Simulation summary

monoclinic ZrO2 in P21/c, F on O's site next to Y on Zr's site, charge +1, spin 1/2, on the O site with 3 Zr at a mean 2.09 Å, about C1 symmetry, nucleus: Zr with 7 O at 2.06 to 2.27 Å, 4.3 Å from the atom with the most spin by DD-PBE0 on HSE06 geometries (remark: the isotropic part lacks core polarization) -> ⁹¹Zr anisotropic hyperfine coupling constant b (A∥ = a + 2b) -0.50 MHz
initial TS of Ge–Si bond oxidation in Ge(OH)3–SiH3 (SiGe cluster model) by H2SO5 in aqueous solution, 3 further explicit waters, etchant at 1 mol/L, its parts already together, multistep oxidation; at this point: Si-O forms, Ge-Si breaks and 2 H transfers by ωB97M-V/SMD//B3LYP-D4 -> Ge(central)–Si(leaving) Wiberg index 0.81, intrinsic atomic orbital (IAO) charge on the Ge center 1.28 e, partial charge on the leaving silicon from intrinsic atomic orbital analysis 0.57 e
CH3 adsorbed on (111)-oriented rhodium after prior adsorption of 1.9 C₅H₅ groups per nm², 1.57 nm² cell by RPBE//rev-vdW-DF2 (remark: the same calculation in rev-vdW-DF2 missed its lab check on clean surfaces) -> ΔE_ads (negative for stable adsorption) -1.43 eV
α-cristobalite SiO2(101) with a single-silanol surface concentration of 4.9 × 10¹⁴ cm⁻², reaction O-P(NMe2)2* + H2O → O-P(NMe2)(OH)* + HNMe2 (co-reactant's ligand exchange; following O-H* + P(NMe2)3 → O-P(NMe2)2* + HNMe2; the grafted P is bonded to one O of the surface), 1.63 nm² cell by rev-vdW-DF2//r2SCAN+rVV10 (remark: not checked against measurements) -> reactant adsorption energy (negative if bound) -0.76 eV, ΔE_rxn (separated reactants → separated products) -0.03 eV, ΔE (separated reactants → adsorbed products, before desorption) -0.79 eV, desorption energy of the gaseous byproduct 0.76 eV
TiSi in Pnma, Pt on Ti's site by r²SCAN (remark: not checked against measurements) -> Pt impurity formation energy, referenced to bulk Pt and bulk Ti 2.00 eV
interstitial hydrogen close to the interface of a-SiO2 on 1L MoS2, 0.4 Å into the monolayer MoS2 from interface 2, bonded to 1 O at charge +1, bonded to 1 S at charge -1 by HSE06+D3(BJ) (remark: one site in one model; this method missed its lab check) -> 95Mo isotropic hyperfine interaction at the main spin-bearing atom, charge state 0 41.8 MHz
h-BN-like ZnO with 12.5% La and 6.25% compensating vacancies on the cation sublattice, constrained to be planar, stress-free, one quasi-random Zn39La6O48 cell by HSE06 on r2SCAN+rVV10 geometries (remark: not checked against measurements) -> energy relative to the wurtzite phase 156.7 meV per formula unit
elementary step cyclo[C(O)CCHCHCHCH]* + O* -> cyclo[C(O)CCCHCHCH]* + OH* on the Ir(100) surface by optB88-vdW//rev-vdW-DF2 (remark: the same calculation in rev-vdW-DF2 missed its lab check; the barrier may be too low, as DFT didn't follow the whole path) -> activation energy relative to the separately adsorbed reactants 1.02 eV
rutile SnO2 in P42/mnm, Zn(Sn), charge -1, spin 1/2, about Cs symmetry, nucleus: Sn with 6 O at 2.06 to 2.07 Å, 3.72 Å from the atom with the most spin by HSE (remark: the isotropic part lacks core polarization) -> a_iso(¹¹⁹Sn) 8.45 MHz, anisotropic part (A∥ − a)/2 of the ¹¹⁹Sn hyperfine interaction -0.46 MHz
As vacancy near the Al2O3/cation-terminated In0.5Ga0.5As(001) interface, 4.9 Å into the In0.5Ga0.5As from interface 1, the upper cation-terminated (001) face of In0.5Ga0.5As against Al2O3, at a site bonded to 2 Ga + 2 In by HISS (remark: one site in one model; includes a wider rearrangement of the stack; not converged with the cell's size; the same calculation in HSE06 missed its lab check) -> effective correlation energy U (negative for negative-U behavior), charge state +2 -0.60 eV, effective correlation energy U (negative for negative-U behavior), charge state +1 1.48 eV, effective correlation energy U (negative for negative-U behavior), charge state 0 -0.06 eV, effective correlation energy U (negative for negative-U behavior), charge state -1 0.39 eV
a Si dangling bond (backed by two Si and one Ge) near the interface of SiO2 on Si0.5Ge0.5(001) strained to Si, 0.8 Å into the Si0.5Ge0.5 from interface 2, total charge 0, reaction: Si-H + H2O → Si-OH + H2 by r²SCAN (remark: one path at one site in one model; not checked against measurements) -> ETS − EIS 1.21 eV, reverse energy barrier 1.38 eV, energy difference between final and initial states, E_f − Ei -0.17 eV
bare Nb(110) substrate, ordered monolayer of the carboxylic acid C7H6O2 (R-COOH → RCOO* + ½ H2, R = phenyl), 5.21 molecules per nm², 2 per cell by optB88-vdW on rev-vdW-DF2 geometries (remark: not checked against measurements; a carboxylate has bent over, and binds through its carbon too) -> average reaction energy per adsorbate (uncoated surface and gas as reference, negative = favourable) -3.17 eV
InGaZnO4 (amorphous, low density, 5.24 g/cm³), O atom (neighbours Ga at 1.82 Å (which has 4 O), In at 2.10 Å (4 O), In at 2.12 Å (5 O); 3.36 Å from the defect) at an O vacancy with one H 3.8 Å away (charge 0; as H on metal; the missing O was bonded to 1 In and 2 Zn; the metals nearest to the vacant site are Zn at 1.8 Å, In at 1.9 Å, Zn at 2.1 Å, Zn at 2.5 Å and Zn at 3.2 Å) by HSE06 on r2SCAN geometries (remark: a learned potential made the glass; this form is never the stable one in HSE06) -> atomic s spin population ρs in the PAW sphere 0.007 electrons, p-electron spin moment of the atom within its PAW sphere 0.056 electrons
amorphous In-Ga-O with In:Ga = 1:5, O atom (neighbours Ga at 1.87 Å (which has 5 O), In at 2.04 Å (4 O), In at 2.07 Å (6 O); 2.73 Å from the defect) at interstitial H (charge -1; as H on metal; nearest metals Ga at 1.6 Å, In at 2.0 Å, In at 3.3 Å, Ga at 3.4 Å and Ga at 3.5 Å) by LAK ΔSCF on r2SCAN geometries (remark: not checked against measurements; a learned potential made the glass; usually not the lowest form at this charge; without the cell's charged background, about 0.2 eV higher per unit of positive charge) -> O 1s binding energy relative to the average for oxygen in the defect-free film -0.28 eV
gaseous neopentane, C atom (bonded to 4 C), isolated molecule by all-electron r2SCAN ΔSCF on r2SCAN+rVV10 geometries -> EB(C 1s) − EB(C 1s of C bonded to 4 H in gas-phase CH4) -0.17 eV
homogeneous gas reaction in which Pt(CH2CHCH2)2 oxidatively adds SiHCl3 to afford PtH(CH2CHCH2)2(SiCl3) by PBE0-D3(BJ)//ωB97X-D3(BJ) (remark: the same calculation in ωB97M-V missed its lab check on activation energies) -> singlet TS enthalpy relative to isolated reactants (T = 298 K) 23.5 kJ mol⁻¹
amorphous In-Ga-Zn oxide (In:Ga:Zn = 1:3:6), H atom (neighbours Zn at 1.78 Å (which has 3 O), In at 1.86 Å (4 O); nearest O at 2.70 and 2.70 Å) at an O vacancy holding one H (charge 0; as H on metal; the missing O was bonded to 1 In, 1 Ga and 1 Zn; nearest metals Ga at 2.1 Å, Zn at 2.2 Å, In at 2.2 Å, Zn at 3.3 Å and Zn at 3.5 Å) by r²SCAN (remark: a learned potential made the glass; it may ionize in a larger cell; this form is never the stable one in HSE06) -> atomic s spin population ρs in the PAW sphere 0.007 electrons
wurtzite GaN in P63mc, Ca on Ga's site next to a vacancy of Ga, net spin 1 μB at charge -1 and 2 μB at charge -2, in a metastable form at charge -1 by r²SCAN (remark: may be a broken-symmetry spin state; one charge is never the lowest (negative U); the pair isn't bound at some charges; this method missed its lab check) -> ε(-1/-2) − Ev 1.10 eV, Ec − ε(-1/-2) 1.27 eV
an O vacancy with 2 N in place of 2 O beside it near the interface of Al2O3 on Si(001), 0.2 Å into the amorphous Al2O3 from interface 1, the upper (001) face of Si against Al2O3 by HSE (remark: one site in one model; a metastable level; includes a wider rearrangement of the stack; its rebonding leaves an atom further out short of a bond; this method missed its lab check) -> ε(-1/-2) − E_VBM, Si 0.07 eV
Co substituting for Si at the (101) twin boundary in C54 TiSi2, 1.24 solute atoms per nm², with a the shortest axis and c the longest by r²SCAN (remark: not checked against measurements) -> E_seg (best site, relative to the matching site in bulk TiSi2, negative if bound) -1.03 eV
gas-phase abstraction Ru(cymene)(tmm) + CH3 → Ru(cyclo[C(CH(CH2)(CH3))CHCHC(CH3)CHCH])(tmm) + CH4, cymene: p-cymene, tmm: trimethylenemethane by PBE0-D3(BJ)//ωB97X-D3(BJ) (remark: the same calculation in ωB97M-V missed its lab check on activation energies) -> enthalpy of the doublet transition state relative to the separated reactants at 298 K 38.5 kJ mol⁻¹
MoO2Cl2* → MoO2Cl* + Cl* on Si-terminated tetragonal MoSi2(112) with 8.1 Cl/nm² preadsorbed, 1.24 nm² cell by optB88-vdW//rev-vdW-DF2 (remark: the same calculation in rev-vdW-DF2 missed its lab check on clean surfaces' barriers; the layer has a lower arrangement that the search missed; the surface itself rearranges; the layer rearranges into a higher form than its reference, and a lower one may exist; may include a further rebuilding of the surface; any barrier to entering the layer is left out; no saddle was found on the path) -> apparent activation energy along the proposed path, relative to the reactant in the gas phase -0.71 eV
bilayer of GaSe-type GaInSe2 (Se-In-Ga-Se from the bottom) on ZrSe2 sliding from AbC AbbA to AbC BccB stacking, sites lettered from the bottom, anions in capitals, strained to a common lattice by rev-vdW-DF2 (remark: not checked against measurements) -> in-plane lattice constant 3.834 Å, change in the electrostatic potential jump, upper minus lower vacuum -49.4 mV, switchable 2D polarization (half the absolute change in out-of-plane dipole moment per unit area) 0.219 pC/m
monoclinic HfO2, Nb(Hf)-Ba(Hf) associate, charge -2, spin 1/2, about C1 symmetry, nucleus: Nb with 7 O at 1.92 to 2.38 Å, part of the defect and with the most spin by r2SCAN on HSE06 geometries (remark: not checked against measurements) -> nuclear quadrupole coupling constant for niobium-93 -96.1 MHz